First-principles data

Calculations on an O vacancy in a stack of amorphous Al2O3 sandwiched between TiN(001) electrodes (within the amorphous Al2O3 layer, d = 3.5 Å from the electrode's outermost plane, interface 2, 3 Al neighbours, 8.6×10¹³ cm^-2) with HSE (remark: one site in one model; not checked against measurements) yield a scavenging energy to move this site's O into the electrode (negative if favourable) (on an inner site of the electrode's N, which is pushed towards the interface or into it) of 5.85 eV.
With r²SCAN-D4//ωB97X-D3(BJ), we obtain for the product complex of the gas-phase ligand exchange PtH(CH3)(cod) + AlH3 → PtH2(cod) + AlH2(CH3) (singlet; cod: 1,5-cyclooctadiene) (remark: not checked against measurements) an enthalpy at 298 K relative to the separated reactants of -172.6 kJ/mol.
With HSE06-D3(BJ)//r²SCAN+rVV10, we obtain for the reaction B2H6(g) → BH3* + BH3(g) (dissociative adsorption) at the two atoms of one dimer (bare Ge and bare Ge) on otherwise H-covered Ge(001)-2×1 under +1.5% in-plane strain (lateral cell area of 2.64 nm²) (remark: r2SCAN+rVV10 missed its lab check on barriers; a lower path may exist; no saddle was found) an activation barrier (from the adsorbed state) of 1.41 eV and an overall barrier (largest rise from any state to a later one, desorption included) of 1.41 eV.
With r²SCAN molecular dynamics, we obtain for one impact of a neutral 35 eV Ar atom on bare Cu(111) (incident along the normal, aimed at a point 0.1 Å from the middle of the widest gap between the top atoms, on a line that passes 1.36 Å from Cu at the top and 1.47 Å from Cu at the top, slab at 0 K, depths below the host's highest atom, negative above it) (remark: one trajectory, not a mean) a depth of the projectile (at 27.8 fs) of -0.50 Å, a depth of the projectile (at 41.2 fs) of 0.23 Å, a depth of the projectile (at 113.6 fs) of 0.21 Å, a depth of the projectile (at 158.6 fs) of -1.08 Å, a depth of the projectile (at 197.5 fs) of -2.38 Å and a depth of the projectile (at 235.5 fs) of -3.68 Å.
Calculations on the reaction HBr(g) → Br(surface) + 1/2 H2(g) on Br/Rh(111) with 12.1 Br atoms nm⁻² adsorbed on the originally clean surface (A = 0.75 nm² per surface cell) with RPBE//r²SCAN+rVV10 (remark: r2SCAN+rVV10 missed its lab check; a rebuilt layer, which a real surface needn't reach; r2SCAN+rVV10's magnetism here may be an artefact) yield a mean reaction energy (from zero up to this coverage) of -0.23 eV.
Calculations on CH2C(CH2)N* dissociation to CH2C(CH)N* and H* on NiSi(010) with mixed Ni/Si termination (indexed with b < a < c) with rev-vdW-DF2 (remark: not checked against measurements) yield a reaction energy (each species adsorbed separately) of 0.55 eV.
With r²SCAN, we obtain for a free-standing 1.19 nm thick (101) film of MoSi2 in I4/mmm (12 atomic layers, both faces Si-terminated and cut 0.99 Å above the next Mo layer, with 7.4 N atoms/nm² adsorbed in an ordered layer on the top face, 300 K, current along [010], by projection on atomic spheres) (remark: partly reconstructed from the ideal cut) a share of the ballistic conductance (on the adsorbed N) of 3.5 %, a share of the ballistic conductance (layer 1 from the top, Si) of 0.9 %, a share of the ballistic conductance (layer 2 from the top, Mo) of 26.7 %, a share of the ballistic conductance (layer 3 from the top, Si) of 1.2 %, a share of the ballistic conductance (layer 4 from the top, Si) of 1.0 % and a share of the ballistic conductance (layer 5 from the top, Mo) of 9.6 %.
With r²SCAN, we obtain for a Zn atom (neighbours O at 1.91, 1.97, 1.98 and 2.04 Å; nearest metal Zn at 2.77 Å; 3.56 Å from the defect) at interstitial H (charge +1; as a hydroxyl; nearest metals Ga at 2.5 Å, Zn at 2.6 Å, Zn at 2.7 Å, Ga at 2.8 Å and Zn at 3.0 Å) in Ga-Zn-O in the amorphous phase (Ga:Zn at. ratio 1:2) (remark: not checked against measurements; a learned potential made the glass; includes a lasting rearrangement of the glass; without the cell's charged background, about 0.2 eV higher per unit of positive charge; with the core hole its sign may differ) an initial-state Zn 1s binding-energy shift (relative to its element's mean in the defect-free film) of -0.29 eV and an initial-state Zn 1s binding-energy shift (relative to the same atom without the defect) of 0.41 eV.
Calculations on an O atom (bonded to 2 Ga and 1 Zn; 2.73 Å from the defect) at interstitial H (charge -1; as a hydroxyl; nearest metals Zn at 2.4 Å, Zn at 2.4 Å, Zn at 2.5 Å, Ga at 2.6 Å and Zn at 2.8 Å) in Ga-Zn-O in the amorphous phase (Ga:Zn at. ratio 1:5) with LAK on r²SCAN geometries (remark: such values missed their lab check; a learned potential made the glass; metals trap two of the electrons, and in HSE06 such forms are almost never as stable as charge +1) yield a quadrupole coupling C_Q of ¹⁷O of 4.96 MHz.
Calculations on the band of the skeletal bend at CH bonded to two C and two Mo (mixed with the skeletal bend at C bonded to two C and two Mo; the higher in wavenumber of 2 such; one mode per cell) at the reacting site after the step C5H5* → C5H4* + H* (earlier: Cp is adsorbed alone) on clean Mo(110) surface (A_cell = 1.1 nm²) with GGA-PBEsol (remark: not checked against measurements; the product may have lower forms) yield an infrared intensity (per cell, field normal to the surface) of 0.2 km/mol.
Calculations on Mn_{Ga}-As_{N} in wurtzite gallium nitride in P63mc (charge 0, spin 2, about C3v symmetry, nucleus: Ga with 4 N at 1.94 to 2.01 Å, 4.55 Å from the atom with the most spin) with HSE (remark: the isotropic part lacks core polarization) yield an isotropic ⁶⁹Ga hyperfine coupling a of 5.87 MHz and an axial ⁶⁹Ga hyperfine coupling b (A∥ = a + 2b) of 0.37 MHz.
Calculations on the reaction Hf-O + H2 → Hf-H + H-O of one molecule with one Hf-O bond in non-crystalline HfAl2O5 (average of 3 typical bonds) with rev-vdW-DF2 on r²SCAN+rVV10 geometries (remark: the same calculation in r2SCAN+rVV10 missed its lab check on reaction energies; a learned potential made the glass; the search is unsure in glasses with a metal; at some sites the attacked bond doesn't fully break) yield a reaction energy (from the free gas and the empty glass, negative if favourable) of 2.04 eV.
Calculations on the band of the C-C stretch of CH bonded to two C (mixed with the bend of CH bonded to two C; the 3rd highest in wavenumber of 4 such; one mode per cell) at the reacting site after the step Si-H* + SiPh(OMe)3 → Si-SiPh(OMe)2* + MeOH on Si(100)-(2×1), with one H on each dimer atom (1.2 nm² cell) with GGA-PBEsol (remark: not checked against measurements; the product may have lower forms) yield an infrared intensity (per cell, field normal to the surface) of 0.8 km/mol.
Calculations on a Zn atom (neighbours O at 1.99, 2.00 and 2.03 Å; H at 1.61 Å; nearest metal Zn at 2.89 Å; 1.61 Å from the defect) at an O vacancy holding one H (charge -1; as H on metal; the missing O was bonded to 2 Ga and 2 Zn; nearest metals Zn at 1.8 Å, Zn at 2.2 Å, Ga at 2.7 Å, Ga at 3.1 Å and Ga at 3.4 Å) in a-In–Ga–Zn–O with cation ratio In:Ga:Zn = 1:3:6 with LAK ΔSCF on r²SCAN geometries (remark: not checked against measurements; a learned potential made the glass; it may ionize in a larger cell; metals trap two of the electrons, and in HSE06 such forms are almost never as stable as charge +1; without the cell's charged background, about 0.2 eV higher per unit of positive charge) yield a core-level Zn 2p binding-energy shift (relative to its element's mean in the defect-free film) of 0.31 eV.
With PBEsol on r²SCAN geometries, we obtain for Pd on Si's site in Ti3SiC2 in P63/mmc (remark: not checked against measurements) a solution energy (against bulk Pd and bulk Si) of 0.79 eV.
With r²SCAN, we obtain for an In atom (bonded to 5 O and 1 H; to 5 O without the defect; 1.96 Å from the defect) at an O vacancy holding one H (charge +1; as H on metal; the missing O was bonded to 3 In and 1 Ga; nearest metals Ga at 2.0 Å, In at 2.1 Å, In at 2.2 Å, In at 2.4 Å and In at 3.6 Å) in In-Ga-O in the amorphous phase (In:Ga at. ratio 3:1) (remark: such values missed their lab check, which had only other elements; a learned potential made the glass; the sign means little, as η is near 1) a quadrupole coupling C_Q of ¹¹⁵In of 216 MHz and a field-gradient asymmetry η of 0.97.